Simulation summary

SOGGA run on Sr2Pd4As3Bi in P-4m2 finished: density of states within about 0.2 eV of the Fermi level = 0.511 states/eV per atom
AM05 run on CoGaAl2 in Cmcm finished: density of states within about 0.2 eV of the Fermi level = 0.385 states/eV per atom